Simulation summary

BaB3C2N (space group C2, monoclinic) was studied in derived from diffusion Monte Carlo on cohesion (with LDA's fixed nodes) and from the RPA on formation and cohesion (on r2SCAN's orbitals), where its RPA underbinding in the cohesive energy equals 0.38 eV atom⁻¹. SrIn2GeO6 (space group Iba2, orthorhombic) was studied in r2SCAN, where its volume equals 13.5 Å^3/atom.